Computed values

Within PBE, RbLaCuO₃ (Imm2) (under 8 GPa pressure) is found to have a mean density of states in a window of roughly ±0.2 eV centred on EF of 0.145 states/eV per atom.

LiMnF₃ (P6₃22) was studied in PBE+U (remark: not the ground state), where its net magnetic moment μ equals 1.00 Bohr magnetons per atom.

GdZnTl (P6₃/mmc) was studied in PBEsol, where its atomic volume equals 22.6 Å³ per atom.

La₃Al₃N₂O₆ (Cm) (-1.2% uniaxial deformation along [001]) was studied in PET-OMat-S (machine-learned potential), where its atomic volume equals 15.3 Å³ per atom.

Within rev-vdW-DF2, Sn₄C₃Ge (P3m1) (-0.75% uniaxial deformation along [0001]) is found to have an atomic volume of 19.0 Å³ per atom.

Within GFN1-xTB (tight binding), InGa6AlN8 (Cm) (+3% uniaxial strain along [100]) is found to have an atomic volume of 13.6 Å³ per atom.

Within PET-OMat-S (machine-learned potential), SnCdSTe (R3m) is found to have a lowest ω_opt(Γ) (< 0 if imaginary) of 58.16 cm⁻¹.

YInF₆ (P4/mmm) was studied in PBEsol, where its K0 equals 83 GPa.

Cd₃PSb (Cmme) was studied in PET-OMAD-S (machine-learned potential), where its lowest ω_opt(Γ) (< 0 if imaginary) equals -51.15 cm⁻¹.

Zr11VO24 (Pmm2) (+1% biaxial strain in the (001) plane) was studied in CHGNet 0.3.0+D3(BJ) (machine-learned potential), where its total energy per atom referenced to zero strain equals 2.908 meV/atom and its half-trace of the in-plane stress tensor (compression negative) equals 4.075 GPa.

Within PET-MAD-S 1.6 (machine-learned potential), ScAg₂Cd (Fm3̄m) is found to have an atomic volume of 19.0 Å³ per atom.

Within PBEsol, wurtzite AlSb (P63mc) (+1% biaxial strain in the (11-20) plane) is found to have a total energy per atom referenced to zero strain of 1.912 meV/atom and a half-trace of the in-plane stress tensor (compression negative) of 1.069 GPa.